Calculated properties

* IrCoCu2Al4 in No. 35: WC (remark: doubtful: it includes the strain energy of another functional's geometry) formation energy -0.53 eV/atom
* Cs2Co4Se3S in Amm2: SevenNet-l3i5 (machine-learned potential) formation energy -0.53 eV/atom